First-principles data

a-InZnO (In:Zn = 1:2), O atom (bonded to 2 In and 2 Zn; 3.45 Å from the defect) at an O vacancy holding one H (charge +1; as H on metal; the missing O was bonded to 1 In and 3 Zn; nearest metals Zn at 1.7 Å, In at 1.9 Å, Zn at 2.2 Å, Zn at 2.7 Å and In at 3.3 Å) by HSE06 on r2SCAN geometries (remark: such values missed their lab check; a learned potential made the glass) -> C_Q(¹⁷O) -3.06 MHz
the gas-phase ion-pair formation e⁻ + PtMe3(NH2) → PtMe3⁺ + NH2⁻ + e⁻ by B2GP-PLYP-D3(BJ)//ωB97X-D3(BJ) (remark: not checked against measurements) -> thermochemical threshold at 0 K 8.40 eV
the gas-phase ion-pair formation e⁻ + WO2Et2 → W(O)Et2⁺ (rearranged) + O⁻ + e⁻ by CCSD(T)//ωB97X-D3(BJ) (remark: not checked against measurements) -> thermochemical threshold at 0 K 12.79 eV
non-crystalline In–Ga–Zn oxide with [In]:[Ga]:[Zn] = 4:1:1, O atom (bonded to 3 In and 1 Zn at 2.06 to 2.29 Å), no defects, quench #7 by LAK on r2SCAN geometries (remark: such values missed their lab check; a learned potential made the glass; the sign means little, as η is near 1) -> C_Q(¹⁷O) -2.33 MHz
SrO-terminated tetragonal SrTiO3(001), hydroxylated with 3.3 two-Sr-bridging OH and 3.3 lattice OH per nm², with CH4 adsorbed, coverage 0.83 × 10¹⁴ cm⁻², molecular state by RPBE-D3//r2SCAN+rVV10 (remark: not checked against measurements; the real surface's reconstruction is left out; the surface is metastable, as it has a lower form) -> adsorption energy (negative if bound) -0.26 eV
Ti2AlC (space group P63/mmc), Ir hopping between interstitial positions by r²SCAN -> local magnetic moment on Ir in the transition state 0 μ_B, relaxation volume at the saddle point 10.6 Å^3, minimum Ir-Al distance at the transition state 2.32 Å, minimum Ir-Ti distance at the transition state 2.54 Å
gaseous TiF2(OH), name: difluoro(hydroxo)titanium by binary-encounter-Bethe (BEB) theory on G0W0 levels//ωB97X-D3(BJ) (remark: not checked against measurements) -> electron-impact ionisation rate coefficient for Maxwellian electrons at kT = 2 eV 9.7e-17 m³/s, electron-impact ionisation rate coefficient for Maxwellian electrons at kT = 3 eV 8.9e-16 m³/s, electron-impact ionisation rate coefficient for Maxwellian electrons at kT = 5 eV 6.8e-15 m³/s, electron-impact ionisation rate coefficient for Maxwellian electrons at kT = 10 eV 4.2e-14 m³/s
single S atom on free-standing 1L h-BN with a 5-7-7-5 Stone–Wales defect, landing site on approach from the upper side, the relaxed defect's two faces being inequivalent by r2SCAN+rVV10 (remark: bonds of the sheet break open; the atom heals the defect) -> calculated occupied–unoccupied gap at the Brillouin-zone centre (72-atom periodic sheet) 3.50 eV